β-AgVO3(0 1 0) [#8], AgVO3-terminated, with AgVO3 beneath / DFT-r2SCAN / V surface-atom displacement along the outward normal, referenced to the slab center: 0.00 Å
2H-GaSb, antimony on the gallium site (Sb_Ga), at the allowed chemical potentials that minimize its formation energy / r2SCAN+rVV10 with HSE06 band edges (remark: further charges may be stable) / formation energy with the Fermi level at midgap: 1.65 eV
monoclinic Ba4NiPd intermetallic [#15] / r2SCAN+rVV10 / magnetization: 0.017 T / electron spin polarisation at εF: -3 %
triclinic BiNbO4 (bismuth niobium oxide) [#2] / DFT-r2SCAN / E_form: -2.30 eV/atom
orthorhombic TiO(SO4)·H2O(0 0 1) [#19], O-terminated, with OH beneath / DFT-r2SCAN / surface energy σ: 0.62 J/m^2
RbZn2(HPO4)(PO4) [P-1], O vacancy, site 2i at 0.15 0.61 0.88, in the growth that favours it most / r2SCAN with HSE06 band edges (remark: further charges may be stable; From another starting structure this defect rearranged the whole cell, so a lower form exists, its energies are upper limits, and its levels may be wrong) / formation energy with the Fermi level at midgap: 2.37 eV
Sc0.5In1.5Si2O7 [C2/m], random alloy / DFT-HSE06 / calculated band-gap energy (incl. SOC): 5.12 eV / calculated bowing parameter b of the energy gap: 0.89 eV
rhombohedral TlBiS2 (thallium bismuth sulfide) [#166], native sulfur interstitial (S_i), at the allowed chemical potentials that minimize its formation energy / r2SCAN+rVV10 with HSE06 band edges / defect formation energy at the valence band maximum (q = -2): 2.72 eV
triclinic CaZrGeO5(1 0 0) [#2], Ca-terminated, with O beneath, from the bulk band edges / DFT-r2SCAN / E_vac − E_VBM: 4.68 eV
4H-SiC [#186], vacancy on the carbon sublattice (V_C) / DFT-HSE06 / E(+/2+) - E_VBM: 1.66 eV / E_CBM - E(+/2+): 1.48 eV / E(0/+) - E_VBM: 1.75 eV / E_CBM - E(0/+): 1.39 eV / E(−/0) - E_VBM: 2.72 eV / E_CBM - E(−/0): 0.42 eV
orthorhombic La2Rh5B4 (lanthanum rhodium boride) [#69], (1 1 1) surface, terminated by half a layer of Rh, with La beneath / DFT-r2SCAN / electron work function: 3.15 eV
rhombohedral Cu3TaTe3Se(11-20) [#160], Te-terminated, with half a layer of Cu and CuTaTeSe beneath, from the bulk band edges / DFT-HSE06 / electron affinity (EA): 3.04 eV
tetragonal BaMoO4, substitutional vanadium impurity at the molybdenum site / r2SCAN with HSE06 band edges / E(+/2+) - E_VBM: 0.92 eV / E_CBM - E(+/2+): 4.66 eV / E(−/0) - E_VBM: 1.95 eV / E_CBM - E(−/0): 3.63 eV
BaAl2O(BO3)2 [R32], (10-14) surface, ending in AlO over O / DFT-r2SCAN / Al surface-atom displacement along the outward normal, referenced to the slab center: -0.50 Å / O surface-atom displacement along the outward normal, referenced to the slab center: 0.06 Å
chalcopyrite CuAlS2 [I-42d], Cu vacancy / r2SCAN with HSE06 band edges / E(−/0) - E_VBM: 0.21 eV / E_CBM - E(−/0): 2.95 eV
orthorhombic Ti6GaC4 (titanium gallium carbide) [#63], neutral vacancy on the carbon sublattice (V_C), 8f site at (0, 0.36, 0.04), C-rich conditions / DFT-r2SCAN / ΔEf without atomic relaxation: 2.52 eV / change in net magnetisation: 0.0 μ_B
quadruple perovskite YMn3Al4O12, neutral vacancy on the oxygen sublattice (V_O), at the O-rich extreme / r2SCAN+U / change in net magnetisation: 0.0 μ_B
stannite Cu2ZnGeS4 [I-42m], Ge on Zn's site / r2SCAN with HSE06 band edges (remark: further charges may be stable) / E(+/2+) - E_VBM: 0.38 eV / E_CBM - E(+/2+): 1.27 eV / E(0/+) - E_VBM: 0.62 eV / E_CBM - E(0/+): 1.02 eV
wurtzite-stannite Cu2HgGeS4 [Pmn21], Sb on Ge's site / r2SCAN with HSE06 band edges / E(0/+) - E_VBM: 0.89 eV / E_CBM - E(0/+): 0.29 eV
monoclinic HfO2, interstitial cobalt (Co_i) diffusion, net charge 0, unpaired electrons: 1 / DFT-r2SCAN (remark: this method missed its lab check) / Em in the (1 0 0) plane: 2.13 eV
diamond cubic Si [Fd-3m], Ga on Si's site next to Pt on Si's site / DFT-r2SCAN / binding energy of the complex (isolated defects minus complex) for Ga_Si^{-} + Pt_Si^{2+} ⇌ (Ga_Si-Pt_Si)^{+}: 0.98 eV / binding energy of the complex (isolated defects minus complex) for Ga_Si^{-} + Pt_Si^{+} ⇌ (Ga_Si-Pt_Si)^{0}: 0.63 eV / binding energy of the complex (isolated defects minus complex) for Ga_Si^{-} + Pt_Si^{0} ⇌ (Ga_Si-Pt_Si)^{-}: 0.28 eV
triclinic Mg2Co3O8 (magnesium cobalt oxide) [#2], (0 1 1) surface, O-terminated, with O and MgCo beneath / r2SCAN+U / O surface-atom displacement along the outward normal, referenced to the slab center: 0.07 Å
gamma-CuMoO4 [P-1], (010) surface, ending in O over MoO, Cu, O, O and O, from the bulk band edges / DFT-HSE06 / electron affinity (EA): 4.90 eV
Sn0.75Mn0.25S [Pnma], random alloy / r2SCAN+rVV10 (remark: The cell didn't keep the structure that is given, since its atoms moved up to 1.4 Å from their sites, so its values are those of a distorted form) / mean Sn–S bond distance in the given structure: 2.89 Å / mean Mn–S bond distance in the given structure: 2.64 Å